DFT results

According to r2SCAN-D4//rev-vdW-DF2, solid In(C7H14NOS)3 (C7H14NOS has SMILES CC(C)N(C(=O)[S-])C(C)C) (molecular crystal, space group P-1, 2 formula units per primitive cell) (remark: the same calculation in rev-vdW-DF2 missed its lab check on differences between like compounds; melting and decomposition are ignored; this method overstates metal-organics' vapor pressures, on average over tenfold; a very soft mode may overstate the entropy and pressure) has a log10 VP (Pa, 25 °C) of -7.2, a log10 VP (Pa, 200 °C) of 3.4, a log10 VP (Pa, 250 °C) of 5.1, a log10 VP (Pa, 300 °C) of 6.5 and a subl. temp. (VP = 1 mmHg) of 442 K.
At the rev-vdW-DF2 level, solid Al3(OMe)3Cl6 (molecular crystal, space group P21/c, 4 formula units per primitive cell) (remark: this method missed its lab check on differences between like compounds; melting and decomposition are ignored; this method overstates metal-organics' vapor pressures, on average over tenfold; this functional's sublimation energies depend on the pseudopotentials) shows a log10 VP (Pa, 25 °C) of -2.9, a log10 VP (Pa, 75 °C) of 0.0, a log10 VP (Pa, 125 °C) of 2.1, a log10 VP (Pa, 175 °C) of 3.8 and a subl. temp. (VP = 1 mmHg) of 398 K.
At the r2SCAN+rVV10//rev-vdW-DF2 level, the solid phase of W(C5H5)(CO)3H (molecular solid, space group: P21/c, formula units per primitive cell: 4) (remark: the same calculation in rev-vdW-DF2 missed its lab check on differences between like compounds; melting and decomposition are ignored) shows a log10 VP (Pa, 25 °C) of -0.8, a log10 VP (Pa, 75 °C) of 1.5, a log10 VP (Pa, 125 °C) of 3.3 and a subl. temp. (VP = 1 mmHg) of 364 K.
At the PBE0-D4//rev-vdW-DF2 level, solid Mo(C5H5)(CF3)(CO)3 (CF3 has SMILES F[C-](F)F) (molecular crystal, space group P1, 1 formula unit per primitive cell) (remark: the same calculation in rev-vdW-DF2 missed its lab check on differences between like compounds; melting and decomposition are ignored; this method overstates metal-organics' vapor pressures, on average over tenfold) shows a log10 VP (Pa, 25 °C) of 1.2, a log10 VP (Pa, 75 °C) of 3.3, a log10 VP (Pa, 125 °C) of 4.8 and a subl. temp. (VP = 1 mmHg) of 318 K.